First-principles data

BeCu2SiS4 in Aem2 / HLE17 / theoretical Eg 2.52 eV
HfNbSnTi in P4mm, -1.6% (001) biaxial strain / PBEsol+DMFT / largest persistent d-electron local moment in the paramagnet 0.119 Bohr magnetons / maximum instantaneous local moment of a d shell 1.723 Bohr magnetons / effective mass enhancement 1.101